First-principles data

amorphous In-Ga-Zn-O (In:Ga:Zn = 2:2:1), Zn atom (bonded to 4 O; 3.60 Å from the defect) at interstitial H (charge -1; as H on metal; nearest metals In at 1.7 Å, Ga at 2.5 Å, Ga at 2.6 Å, Zn at 3.2 Å and Ga at 3.3 Å) by r²SCAN (remark: such values missed their lab check; a learned potential made the glass; usually not the lowest form at this charge; includes a lasting rearrangement of the glass) => quadrupole coupling C_Q of ⁶⁷Zn -14.2 MHz, field-gradient asymmetry η 0.66
amorphous In-Ga-Zn-O (In:Ga:Zn = 1:2:1), Zn atom (bonded to 4 O; 3.41 Å from the defect) at an O vacancy (charge 0; the missing O was bonded to 3 Ga; nearest metals Ga at 1.6 Å, Ga at 1.6 Å, Ga at 2.4 Å, Ga at 3.2 Å and Zn at 3.4 Å) by HSE06 on r2SCAN geometries (remark: such values missed their lab check; a learned potential made the glass) => quadrupole coupling C_Q of ⁶⁷Zn -14.9 MHz
amorphous Ga-Zn oxide (Ga:Zn = 1:2), Zn atom (bonded to 4 O at 1.92 to 2.02 Å) (the higher in coupling of 2 such), defect-free, quenched sample 1 by HSE06 on r2SCAN geometries (remark: such values missed their lab check; a learned potential made the glass) => quadrupole coupling C_Q of ⁶⁷Zn 18.9 MHz
amorphous In-Ga-Zn oxide (In:Ga:Zn = 1:1:2), Zn atom (bonded to 4 O at 1.92 to 2.09 Å), defect-free, quenched sample 4 by HSE06 on r2SCAN geometries (remark: such values missed their lab check; a learned potential made the glass) => quadrupole coupling C_Q of ⁶⁷Zn 32.4 MHz
amorphous In-Ga-Zn-O (In:Ga:Zn = 2:1:3), Zn atom (bonded to 4 O at 1.89 to 2.06 Å), undefected host, quenched structure no. 1 by r²SCAN (remark: such values missed their lab check; a learned potential made the glass) => quadrupole coupling C_Q of ⁶⁷Zn 32.3 MHz, field-gradient asymmetry η 0.50
amorphous In-Ga-Zn-O (In:Ga:Zn = 4:2:3), Zn atom (bonded to 4 O; 2.90 Å from the defect) at interstitial H (charge +1; as a hydroxyl; nearest metals Zn at 2.3 Å, Zn at 2.4 Å, Zn at 2.8 Å, In at 2.9 Å and Zn at 2.9 Å) by LAK on r2SCAN geometries (remark: such values missed their lab check; a learned potential made the glass) => quadrupole coupling C_Q of ⁶⁷Zn -11.1 MHz
amorphous In-Ga-Zn oxide (In:Ga:Zn = 1:1:4), Zn atom (bonded to 5 O at 2.02 to 2.33 Å), defect-free, quenched sample 1 by LAK on r2SCAN geometries (remark: such values missed their lab check; a learned potential made the glass) => quadrupole coupling C_Q of ⁶⁷Zn 8.5 MHz
a-GaZnO (Ga:Zn = 1:1), Zn atom (bonded to 4 O; 3.38 Å from the defect) at an O vacancy (charge +2; the missing O was bonded to 2 Ga and 1 Zn; nearest metals Ga at 1.9 Å, Ga at 2.0 Å, Zn at 2.2 Å, Zn at 3.1 Å and Ga at 3.2 Å) by r²SCAN (remark: such values missed their lab check; a learned potential made the glass) => quadrupole coupling C_Q of ⁶⁷Zn -17.6 MHz, field-gradient asymmetry η 0.65
amorphous InGaZnO4, Zn atom (bonded to 4 O; 3.88 Å from the defect) (the lower in coupling of 2 such) at an O vacancy holding one H (charge -1; as H on metal; the missing O was bonded to 1 In and 3 Ga; nearest metals Ga at 2.0 Å, Ga at 2.2 Å, Ga at 2.5 Å, In at 2.5 Å and In at 2.9 Å) by LAK on r2SCAN geometries (remark: such values missed their lab check; a learned potential made the glass; metals trap two of the electrons, and in HSE06 such forms are almost never as stable as charge +1) => quadrupole coupling C_Q of ⁶⁷Zn -10.9 MHz
amorphous In-Ga-Zn-O (In:Ga:Zn = 2:1:1), Zn atom (bonded to 5 O at 1.93 to 2.21 Å), undefected host, quenched structure no. 5 by r2SCAN with semicore states (remark: such values missed their lab check; a learned potential made the glass) => quadrupole coupling C_Q of ⁶⁷Zn -26.4 MHz
a-InZnO (In:Zn = 1:1), Zn atom (bonded to 4 O; 3.31 Å from the defect) at an O vacancy (charge 0; the missing O was bonded to 1 In and 3 Zn; nearest metals In at 1.7 Å, Zn at 1.7 Å, Zn at 1.7 Å, Zn at 2.6 Å and Zn at 3.3 Å) by HSE06 on r2SCAN geometries (remark: such values missed their lab check; a learned potential made the glass) => quadrupole coupling C_Q of ⁶⁷Zn 26.0 MHz
a-GaZnO (Ga:Zn = 1:5), Zn atom (bonded to 3 O; to 4 O without the defect; 2.42 Å from the defect) at an O vacancy (charge +2; the missing O was bonded to 1 Ga and 3 Zn; nearest metals Zn at 2.3 Å, Zn at 2.4 Å, Ga at 2.7 Å, Zn at 2.7 Å and Zn at 3.2 Å) by LAK on r2SCAN geometries (remark: such values missed their lab check; a learned potential made the glass) => quadrupole coupling C_Q of ⁶⁷Zn 57.9 MHz
amorphous In-Ga-Zn-O (In:Ga:Zn = 2:1:2), Zn atom (bonded to 4 O; 3.60 Å from the defect) at an O vacancy (charge 0; the missing O was bonded to 2 In and 2 Zn; nearest metals Zn at 1.6 Å, Zn at 1.7 Å, In at 1.9 Å, In at 2.6 Å and Ga at 3.4 Å) by r²SCAN (remark: such values missed their lab check; a learned potential made the glass) => quadrupole coupling C_Q of ⁶⁷Zn 9.8 MHz, field-gradient asymmetry η 0.62
amorphous In-Ga-Zn-O (In:Ga:Zn = 1:3:2), Zn atom (bonded to 4 O at 1.90 to 2.02 Å), undefected host, quenched structure no. 7 by r²SCAN (remark: such values missed their lab check; a learned potential made the glass) => quadrupole coupling C_Q of ⁶⁷Zn -16.8 MHz, field-gradient asymmetry η 0.73
a-InZnO (In:Zn = 1:5), Zn atom (bonded to 4 O at 1.93 to 2.13 Å), undefected host, quenched structure no. 1 by LAK on r2SCAN geometries (remark: such values missed their lab check; a learned potential made the glass) => quadrupole coupling C_Q of ⁶⁷Zn -21.1 MHz
a-InZnO (In:Zn = 1:3), Zn atom (bonded to 4 O at 1.91 to 2.13 Å), undefected host, quenched structure no. 3 by LAK on r2SCAN geometries (remark: such values missed their lab check; a learned potential made the glass) => quadrupole coupling C_Q of ⁶⁷Zn 20.8 MHz